Computed values

1. NbWMoC3 (Amm2), (010) surface, 4.4 Å film: GGA-PBE electron work function 4.15 eV
2. AuCuSn8(010) slab (C222, No. 21), 17.4 Å thick: GGA-PBEsol electron work function 4.07 eV
3. Li2IrGa(110) slab (F-43m, No. 216), 8.4 Å thick: GGA-PBEsol electron work function 3.67 eV
4. C40 CrSi2(0001) slab (P6222, No. 180), 10.6 Å thick: GGA-PBE (remark: doubtful) electron work function 4.25 eV [experiment: CrSi2 (P6222): work function 3.9 eV (approximate mid-value of reported values)]
5. Ni3S2 (R32), (0001) surface, 14.0 Å film: r2SCAN+rVV10 electron work function 5.40 eV
6. β-Sn3N4(10-10) slab, 7.6 Å thick: GGA-PBEsol electron work function 5.92 eV
7. B11 ZrAg(001) slab (P4/nmm, No. 129), 13.1 Å thick: r2SCAN+rVV10 electron work function 4.14 eV
8. L10 NiPt(110) slab (P4/mmm, No. 123), 3.8 Å thick: WC electron work function 5.42 eV
9. CoNiGeSi(110) slab (Pmm2, No. 25), 8.9 Å thick: GGA-PBEsol electron work function 4.85 eV
10. orthorhombic NiGe (Pnma), (100) surface, 10.8 Å film: GGA-PBE electron work function 4.62 eV
11. rock-salt NbC(110) slab, 7.9 Å thick: GGA-PBEsol electron work function 3.85 eV [experiment: NbC (Fm-3m): work function 4.02 eV (298 K)]
12. L12 Pd3Au(111) slab, 6.8 Å thick: GGA-PBEsol electron work function 5.49 eV
13. diamond cubic Sn(111) slab, 15.1 Å thick hydrogen-passivated film: WC electron work function 4.47 eV
14. HfSeTe (P3m1, No. 156), 2D slab, layer count 1: MS2 electron work function 4.88 eV
15. Pt2GeSi, slab cut parallel to the (100) plane, ~7 Å thick, indexed on the ordered crystal's axes, outermost Ge replaced by Pb: DFT-LDA electron work function 4.64 eV
16. Ni2B (I4/mcm), (100) surface, 5.0 Å film: DFT-LDA electron work function 4.69 eV
17. Te(111) slab (Pm-3m, No. 221), 14.5 Å thick: GGA-PBEsol electron work function 4.73 eV [experiment: Te (hexagonal, P3121): work function 4.95 eV]
18. rhombohedral Sb (R-3m), (0001) surface, 7.3 Å film: PW91 electron work function 4.33 eV [experiment: Sb (R-3m): work function 4.56 eV (mean of literature values, surface cleanliness less certain)]
19. rock-salt GeC(001) slab (Fm-3m, No. 225), 19.5 Å thick: WC electron work function 4.52 eV
20. B2 RhAl(110) slab (Pm-3m, No. 221), 12.7 Å thick: GGA-PBE electron work function 4.87 eV
21. Co2PBr(11-20) slab (P-6m2, No. 187), 4.8 Å thick: GGA-PBEsol electron work function 5.23 eV
22. Cu2HfP2(0001) slab (P-3m1, No. 164), 18.2 Å thick: GGA-PBE electron work function 4.42 eV
23. AuS(10-10) slab (P63mc, No. 186), 6.6 Å thick: GGA-PBEsol electron work function 5.76 eV
24. TiVSi2(100) slab (Immm, No. 71), 6.8 Å thick: GGA-PBEsol electron work function 4.07 eV